Computed values

We ran HSE06 on the (110) surface of MnCr2Se4 in C2/m (ending in Se over Cr, from the bulk band edges) and found that its ionization energy is 5.83 eV.